Si0.5Ge0.5(100)-(2×1), with one H on each dimer atom, reaction Si-H* + Hf(NMe2)4 → Si-Hf(NMe2)3* + HNMe2 (ligand exchange on a hydrogen-ended surface), 1.22 nm² cell / transition-state theory on ωB97M-V//r2SCAN+rVV10 (remark: not checked against measurements; a lower path may exist; one random arrangement of the alloy) / common logarithm of the rate constant in s⁻¹ for the adsorbed reactant to cross the barrier at 100 °C: 2.4 / common logarithm of the rate constant in s⁻¹ for the adsorbed reactant to cross the barrier at 200 °C: 4.6 / common logarithm of the rate constant in s⁻¹ for the adsorbed reactant to cross the barrier at 300 °C: 6.1 / common logarithm of the rate constant in s⁻¹ for the adsorbed reactant to cross the barrier at 400 °C: 7.1